aqueous Si(SiH3)3–Cl + H2O reaction (Si–Cl cleavage, cluster model of Si following a halogen etch), pure water, 4 explicit water molecules added, via the associative pathway by LC-ωPBE-D3(BJ)/SMD//B3LYP-D4 (remark: this method missed its lab check; the change with temperature is unreliable) → log10 of the Eyring rate per bond in s⁻¹ (80 °C, in pure water) 6.8, log10 of the Eyring rate per bond in s⁻¹ (160 °C, in pure water) 6.3
o-HfO2 (space group Pca21), oxygen-site vacancy adjacent to strontium on the hafnium site (V_O–Sr_Hf), charge +1, spin 1/2, on the O site with 3 Hf at a mean 2.10 Å, about C1 symmetry, nucleus: Hf with 8 O at 2.05 to 2.81 Å, 2.81 Å from the atom with the most spin by DD-PBE0 on HSE06 geometries (remark: this charge is never the stable one; the electron may be partly the host's own) → net spin on the atom (in its Voronoi cell) -0.007 electrons
(CH3)3CNH2 adsorbed on Ru(0001) precovered with 3.1 Me-amd per nm², 1.59 nm² cell, Me-amd: N,N'-dimethylacetamidinate by RPBE//rev-vdW-DF2 (remark: the same calculation in rev-vdW-DF2 missed its lab check on clean surfaces) → adsorption energy (negative if bound) 0.17 eV
Zr(NEtMe)4 adsorbed on bare β-Si3N4(0001), undissociated, 0.67 molecules/nm² by RPBE-D3//r2SCAN+rVV10 (remark: not checked against measurements; partly dissociated, with a bond stretched by over 18%; the surface is metastable, as it has a lower form) → adsorption energy (negative if bound) -7.12 eV
substitutional Pd at a lattice site 2.2 Å below the stepped Ir(211) surface by RPBE on rescaled rev-vdW-DF2 geometries (remark: the same calculation in rev-vdW-DF2 missed its lab check on pure metals) → substitution energy (Pd taken from solid Pd, Ir returned to solid Ir) 0.32 eV, segregation energy (from the like site 4.6 Å deep, negative if this site is favored) -0.16 eV
otherwise H-terminated Si(001)-(2×1), reaction F* + H* → HF(g) (recombinative desorption) at facing atoms of two dimer rows (Si-F and Ge-H), lateral cell size 2.36 nm² by HSE06-D3(BJ)//r2SCAN+rVV10 (remark: a state with two lone dangling bonds may have a lower, spin-polarized form; its k-points omit Γ, so the gap may be too wide) → calculated gap of the thin slab with its surface states (after the step, with any gaseous product gone) 1.39 eV, highest occupied level of the slab (after the step, with any gaseous product gone, relative to vacuum) -5.30 eV, lowest unoccupied level of the slab (after the step, with any gaseous product gone, relative to vacuum) -3.91 eV
PtAl2 (space group Fm-3m), fluorite-type structure, in shear on (111) along [-1-12], other stresses relaxed by r²SCAN (remark: past the first instability in r2SCAN) → distance between the Al-Al neighbours that the load stretches most (at 10.5% shear strain) 3.246 Å, distance between the Al-Al neighbours that the load stretches most (at 11.8% shear strain) 3.293 Å, distance between the Al-Al neighbours that the load stretches most (at 12.9% shear strain) 3.333 Å, distance between the Al-Al neighbours that the load stretches most (at 14% shear strain) 3.374 Å, distance between the Al-Al neighbours that the load stretches most (at 17.5% shear strain) 3.515 Å
uncovered (110) face of molybdenum, band of the wag of H bonded to Mo and Si (one mode per cell) at the reacting site before the step Cl* + SiH3* → SiH3Cl (earlier: SiH3Cl dissociates at its bond to Cl), A_cell = 1.1 nm² by rev-vdW-DF2 (remark: not checked against measurements) → infrared intensity (per cell, field normal to the surface) 0.2 km/mol